Computed values

| formula | space group | system | functional | remark | result |
|---|---|---|---|---|---|
| chalcopyrite magnesium silicon arsenide | - | substitutional Sc on the Mg site (Sc_Mg), substituted fraction x = 1/16 | DFT-r2SCAN | - | substitution energy E_sub 0.36 eV |
| Ti3AlO | Cmcm | - | SevenNet-l3i5 (machine-learned potential) | - | volume 14.0 A^3/atom |
| Cs2NaNbOF5 | No. 107 | substitutional vanadium on the Nb site, substituted fraction x = 1/4 | DFT-PBEsol | - | near-Fermi-level density of states (DOS, window half-width ≈ 0.4 eV) 0.167 states/eV per atom; largest atomic spin magnetic moment 0.965 μ_B |
| beta-TaNO | - | substitutional Ga on the Ta site (Ga_Ta), substituted fraction x = 1/8 | r2SCAN+rVV10 | - | total spin magnetic moment of the cell 2 μ_B; largest atomic spin magnetic moment 0.561 μ_B |
| Nb3C2 | No. 127 | - | LAK | - | theoretical bandgap energy 0.00 eV |
| MoPt2Si3 | No. 26 | neutral vacant Pt site (Va_Pt) (10-fold site), supercell size: 24 atoms, reference: pure elements | MS1 | doubtful: it includes the strain energy of another functional's geometry | E_f 2.63 eV |
| Pb4SnS4Se | No. 12 | neutral vacant S site (Va_S) (next to 6 Pb), supercell size: 30 atoms, reference: pure elements | PET-MAD-S 1.6 (machine-learned potential) | - | E_f 2.75 eV |
| GaAsO4 | C2221 | (110) surface, 5.0 Å film | MACE-MPA-0+D3(BJ) (machine-learned potential) | - | specific surface energy 0.58 J m⁻² |